DFT results

When I41/amd Mo2N(101) on F-43m DyNiSb(110) is calculated with r2SCAN+rVV10, the shortest interfacial contact distance is 2.41 Å and the interfacial dipole energy is 0.0130 eV.
We ran r2SCAN+rVV10 on a hexagonal AgCoO$_{2}$ (0001)/α-SeO$_{2}$ (100) stack and found that its W$_{sep}$ is 0.836 J/m2, its shortest interfacial contact distance is 2.22 Å and its interfacial dipole energy is -2.67 eV.
When a cubic ScAl$_{3}$ (110)/hexagonal YGa$_{2}$ (10-11) stack is calculated with r2SCAN+rVV10, the W$_{sep}$ is 1.97 J/m2, the shortest interfacial contact distance is 2.53 Å and the work function difference (ScAl$_{3}$ minus YGa$_{2}$) is -0.568 eV.
We ran r2SCAN on Ir$_{2}$Rh$_{7}$ [#162] and found that its r2SCAN-calculated adhesion work of the interface with (0001) sapphire is 1.52 J/m2, its r2SCAN interface energy with α-Al2O3(0001) is 2.63 J/m2 and its W$_{ad}$/W$_{coh}$ on α-Al2O3(0001) (r2SCAN) is 0.34.
When the AlP–In$_{0.3125}$Al$_{0.5}$Ga$_{0.1875}$P heterointerface, strained to AlP (001) is calculated with HSE06 + spin-orbit coupling, the conduction band step from AlP to In$_{0.3125}$Al$_{0.5}$Ga$_{0.1875}$P is 0.245 eV, the valence band step from In$_{0.3125}$Al$_{0.5}$Ga$_{0.1875}$P to AlP is -0.427 eV, the calculated bandgap of AlP is 2.25 eV and the calculated bandgap of In$_{0.3125}$Al$_{0.5}$Ga$_{0.1875}$P is 2.07 eV.
We ran r2SCAN on Cr4Al [I4/m] and found that its modulus of rigidity is 127 GPa and its elastic modulus (E) is 278 GPa.
We ran r2SCAN on FeCo2Sn3 [Pmma] and found that its r2SCAN-calculated adhesion work of the interface with (0001) sapphire is 0.89 J/m2 and its W$_{ad}$/W$_{coh}$ on α-Al2O3(0001) (r2SCAN) is 0.36.
When a cubic LaZn (110)/chalcopyrite CuAlTe$_{2}$ (110) stack is calculated with r2SCAN+rVV10, the shortest interfacial contact distance is 2.35 Å and the interfacial dipole energy is -1.01 eV.